First-principles data

monoclinic LiCa$_2$LaTe$_4$ in No. 10
functional: r2SCAN+rVV10
effective electron mass m*$_e$ (∥ [101]): 0.29 m₀
conduction-band effective mass along b: 0.30 m₀
effective electron mass m*$_e$ (∥ [10−1]): 4.2 m₀